Calculated properties

LAK on r2SCAN geometries gives an O atom (bonded to 2 In and 2 Zn; 3.23 Å from the defect) at an O vacancy (charge 0; the missing O was bonded to 3 In and 1 Ga; nearest metals In at 2.0 Å, Ga at 2.0 Å, In at 2.2 Å, In at 2.5 Å and Zn at 3.5 Å) in InGaZnO₄ (amorphous, low density, 4.75 g/cm³) (remark: such values missed their lab check; a learned potential made the glass; the sign means little, as η is near 1) an oxygen-17 quadrupolar coupling C_Q of 1.86 MHz.